Computed values

Calculations on a wurtzite Al0.67Sc0.33N(0001) film sandwiched between Ti-terminated TiN(111) electrodes under short-circuit conditions (8 cation planes thick, ordered alloy with zigzag chains of the rarer cation, rock-salt TiN strained to fit the film, abrupt single-domain model, with Sc in place of all the outermost cations at its top interface, polarized toward the top interface) with PBEsol on r²SCAN+rVV10 geometries (remark: the same calculation in HSE06 missed its lab check; the electrode is strained by up to 5.6%) yield an electron barrier (interface that the polarization points away from) of 0.40 eV, an electron barrier (interface that the polarization points toward) of 1.17 eV, a hole barrier (interface that the polarization points away from) of 2.41 eV and a hole barrier (interface that the polarization points toward) of 1.64 eV.